Simulation summary

ScTaO4 (I41md) by a fit to the RPA's screening (on r²SCAN's bands) => screening wave vector 1.43 Å⁻¹
hexagonal Ga3AsS3 (P63mc, no. 186) by a fit to the RPA's screening (on r²SCAN's bands) => screening wave vector 1.23 Å⁻¹
monoclinic AlVO4 (aluminum orthovanadate) (P2/c, no. 13) by a fit to the RPA's screening (on r²SCAN's bands) => screening wave vector 1.46 Å⁻¹
diopside (calcium magnesium disilicate) (C2/c, no. 15) by a fit to the RPA's screening (on r²SCAN's bands) => screening wave vector 1.45 Å⁻¹
monoclinic BeTi4O9 (C2/c, no. 15) by a fit to the RPA's screening (on r²SCAN's bands) => screening wave vector 1.43 Å⁻¹
orthorhombic KAuS (Cmcm, no. 63) by a fit to the RPA's screening (on r²SCAN's bands) => screening wave vector 1.21 Å⁻¹
tetragonal CaPb4Te5 (I4/m, no. 87) by a fit to the RPA's screening (on r²SCAN's bands) => screening wave vector 1.14 Å⁻¹
tetragonal RaTiO3 (P4mm, no. 99) by a fit to the RPA's screening (on r²SCAN's bands) => screening wave vector 1.44 Å⁻¹
SrThP2 (I41/amd) by a fit to the RPA's screening (on r²SCAN's bands) => screening wave vector 1.25 Å⁻¹
tetragonal ZnAl2GeN4 (P-42m, no. 111) by a fit to the RPA's screening (on r²SCAN's bands) => screening wave vector 1.42 Å⁻¹
ZnBe2Se3 (R3m) by a fit to the RPA's screening (on r²SCAN's bands) => screening wave vector 1.26 Å⁻¹
triclinic ZrTiNb2O6N2 (P-1, no. 2) by a fit to the RPA's screening (on r²SCAN's bands) => screening wave vector 1.33 Å⁻¹